Relaxed structures from a DFT study of Co at the Σ5 (001) twist grain boundary in fcc Ir

They can include metastable forms and reference structures, such as a clean host or a free molecule. Learned potentials proposed many of the starting structures, and made any amorphous part.

A bicrystal and its third vector (CoIr139, net moment 2.3 μB), relaxed in r2SCAN:
140
Lattice="6.0794 6.0794 0.001 -6.0794 6.0794 -0.0009 -1.2185 -2.4325 27.4077" pbc="T T T"
Ir 0.002 0.002 0.862
Ir 0.001 6.081 0.861
Ir -1.228 2.446 1.169
Ir 1.233 3.635 1.171
Ir -2.444 4.85 1.17
Ir 3.637 4.85 1.171
Ir -3.633 7.311 1.169
Ir 2.446 7.311 1.169
Ir -1.229 8.526 1.169
Ir 1.233 9.715 1.171
Ir 0.607 1.813 3.002
Ir -3.038 3.04 3.038
Ir 3.042 3.04 3.039
Ir -0.604 4.269 3.001
Ir -4.265 5.475 3.001
Ir 1.814 5.475 3.002
Ir -1.81 6.686 3.001
Ir 4.269 6.686 3.001
Ir 0.607 7.892 3.002
Ir -0.603 10.349 3.001
Ir 0.002 0.001 4.94
Ir -1.203 2.435 4.937
Ir 1.206 3.646 4.938
Ir -2.432 4.875 4.937
Ir 3.647 4.875 4.938
Ir 0.002 6.081 4.94
Ir -3.643 7.285 4.937
Ir 2.437 7.285 4.938
Ir -1.203 8.514 4.937
Ir 1.206 9.725 4.938
Ir 0.625 1.821 6.861
Ir -3.037 3.04 6.861
Ir 3.042 3.04 6.862
Ir -0.621 4.26 6.86
Ir -4.256 5.458 6.86
Ir 1.823 5.457 6.862
Ir -1.818 6.702 6.861
Ir 4.261 6.701 6.861
Ir 0.626 7.9 6.862
Ir -0.62 10.339 6.86
Ir 0.003 0 8.784
Ir -1.201 2.434 8.786
Ir 1.208 3.645 8.784
Ir -2.432 4.874 8.783
Ir 3.648 4.875 8.786
Ir 0.003 6.079 8.782
Ir -3.643 7.284 8.786
Ir 2.438 7.285 8.785
Ir -1.202 8.514 8.784
Ir 1.207 9.725 8.787
Ir -1.807 0.607 10.72
Ir 0.61 1.809 10.722
Ir -3.037 3.04 10.686
Ir 3.042 3.04 10.687
Ir -0.602 4.266 10.718
Ir -4.266 5.472 10.721
Ir 1.816 5.474 10.72
Ir -1.81 6.684 10.718
Ir 0.608 7.892 10.719
Ir -0.604 10.348 10.721
Ir 1.235 3.635 12.546
Ir -2.441 4.847 12.546
Ir 2.448 7.311 12.546
Ir -1.23 8.525 12.544
Ir -1.226 2.448 12.561
Ir -4.847 3.631 12.561
Ir 3.636 4.851 12.564
Ir -3.628 7.308 12.562
Ir 0.004 6.079 12.842
Ir 0.004 -0.001 12.858
Ir -3.036 3.039 14.589
Ir 3.042 3.038 14.591
Ir -0.591 1.773 14.9
Ir -5.483 4.306 14.897
Ir 0.604 4.269 14.876
Ir -1.803 5.48 14.874
Ir 4.313 5.487 14.898
Ir -4.305 6.672 14.897
Ir 1.81 6.679 14.873
Ir -0.597 7.887 14.876
Ir -2.42 1.218 16.7
Ir 1.227 2.42 16.702
Ir -1.214 3.636 16.695
Ir -3.657 4.858 16.7
Ir 2.444 4.861 16.698
Ir 0.005 6.082 16.745
Ir -2.44 7.295 16.697
Ir 1.224 8.521 16.698
Ir -1.218 9.738 16.698
Co 0.005 0.003 16.775
Ir -1.82 -0.599 18.617
Ir -0.599 1.823 18.619
Ir -3.038 3.04 18.626
Ir 3.042 3.04 18.627
Ir 0.612 4.243 18.635
Ir -5.478 4.257 18.616
Ir -1.835 5.471 18.634
Ir -4.253 6.68 18.624
Ir 1.841 6.689 18.643
Ir -0.607 7.915 18.635
Ir -2.421 1.224 20.55
Ir -1.214 3.653 20.543
Ir -3.647 4.865 20.549
Ir -1.215 9.736 20.543
Ir 0.003 -0.007 20.55
Ir -4.868 2.426 20.55
Ir 1.211 2.421 20.55
Ir 2.437 4.864 20.551
Ir 0.004 6.073 20.561
Ir -2.425 7.304 20.55
Ir -1.818 -0.594 22.473
Ir -0.606 1.813 22.473
Ir -3.05 3.044 22.47
Ir 3.03 3.043 22.47
Ir -5.459 4.253 22.473
Ir 0.629 4.255 22.471
Ir -1.818 5.478 22.471
Ir -4.253 6.685 22.478
Ir 1.825 6.693 22.477
Ir -0.614 7.891 22.471
Ir 0.014 0.001 24.415
Ir -2.444 1.218 24.409
Ir -4.862 2.424 24.411
Ir 1.22 2.424 24.411
Ir -1.214 3.646 24.367
Ir -3.644 4.875 24.411
Ir 2.436 4.877 24.411
Ir 0.013 6.08 24.411
Ir -2.444 7.295 24.411
Ir -1.216 9.725 24.368
Ir -1.811 -0.622 26.24
Ir -0.617 1.84 26.24
Ir -3.019 3.053 26.244
Ir 3.058 3.053 26.244
Ir -5.489 4.243 26.241
Ir 0.593 4.245 26.24
Ir -1.81 5.457 26.239
Ir -0.619 7.919 26.24
Ir -4.255 6.687 26.541
Ir 1.825 6.69 26.542

A bicrystal and its third vector (CoIr69, net moment 2.2 μB), relaxed in r2SCAN:
70
Lattice="6.0794 0 0.0015 0 6.0794 0.0002 -1.2161 -2.4322 27.3757" pbc="T T T"
Ir 0.004 0.003 0.856
Ir 2.448 1.232 1.165
Ir 4.853 2.448 1.166
Ir 1.235 3.637 1.168
Ir 3.638 4.851 1.167
Ir 4.271 0.608 2.997
Ir 0.609 1.815 2.998
Ir 3.044 3.041 3.035
Ir 5.478 4.27 2.998
Ir 1.816 5.476 2.998
Ir 0.004 0.002 4.935
Ir 2.439 1.207 4.934
Ir 4.879 2.436 4.934
Ir 1.209 3.647 4.934
Ir 3.649 4.877 4.934
Ir 4.263 0.624 6.858
Ir 0.628 1.822 6.857
Ir 3.045 3.042 6.859
Ir 5.461 4.261 6.857
Ir 1.825 5.459 6.857
Ir 0.005 0.001 8.779
Ir 2.439 1.206 8.782
Ir 4.88 2.435 8.782
Ir 1.21 3.647 8.781
Ir 3.65 4.876 8.781
Ir 1.817 -0.605 10.716
Ir 4.273 0.608 10.715
Ir 0.613 1.812 10.715
Ir 3.045 3.042 10.686
Ir 5.478 4.269 10.716
Ir 2.453 1.232 12.552
Ir 4.854 2.449 12.552
Ir 1.236 3.632 12.553
Ir 3.638 4.85 12.554
Ir 0.007 0.001 12.833
Ir 3.046 3.04 14.586
Ir 4.318 -0.596 14.88
Ir 1.774 0.598 14.878
Ir -0.592 1.771 14.88
Ir 0.603 4.31 14.88
Ir 2.437 -1.209 16.675
Ir 3.651 1.21 16.675
Ir 1.219 2.434 16.675
Ir 4.875 3.647 16.673
Co 0.009 0.004 16.755
Ir 4.261 -0.602 18.59
Ir 1.831 0.606 18.597
Ir -0.6 1.826 18.591
Ir 3.044 3.041 18.597
Ir 0.61 4.257 18.59
Ir 2.439 -1.213 20.515
Ir 0.006 -0.005 20.518
Ir 3.658 1.225 20.516
Ir 1.214 2.426 20.516
Ir 4.869 3.656 20.509
Ir 0.629 -1.823 22.435
Ir 4.266 -0.598 22.435
Ir 1.828 0.613 22.441
Ir -0.609 1.813 22.435
Ir 3.033 3.045 22.438
Ir 4.868 3.647 24.332
Ir 2.44 -1.201 24.376
Ir 0.016 0.002 24.376
Ir 3.639 1.218 24.375
Ir 1.222 2.426 24.376
Ir 0.595 -1.833 26.205
Ir 4.273 -0.621 26.204
Ir -0.615 1.841 26.205
Ir 3.063 3.055 26.21
Ir 1.828 0.61 26.505
